First-principles data

Compound  Space group  System  Method  Remark  Result
CaIr2Ge2  I4/mmm  (001) surface  r2SCAN+rVV10  -  vacuum work function 2.35 eV
ThCr2Si2-type SrCo2Si2  I4/mmm  -  GGA-PBEsol  -  heat of formation -0.58 eV/atom
LiNi2Si  Fm-3m  (210) slab, spin-unpolarized  r²SCAN  -  surface energy per unit area 1.80 J/m²
Ba2AuO2Br  R-3m  (10-17) surface  r2SCAN+rVV10  -  surface energy per unit area 0.54 J/m²
Ca15FeS16  I4/mmm  -  r²SCAN  the magnetic order is undecided  magnetic moment per atom 0.12 μ_B/atom
YGaBr  P-3m1  -  r2SCAN+rVV10  -  theoretical density 5.14 g/cm³; energy relative to competing phases -45 meV per atom; cohesive energy Ec 4.38 eV/atom; density of states at the Fermi energy 0.18 per eV per atom
ScAuGe  P6_3mc  (20-23) slab  r²SCAN  -  surface energy per unit area 1.35 J/m²
Ba2CuO2Br  R-3m  (10-14) slab  r2SCAN+rVV10  -  ionization potential (IP) 3.60 eV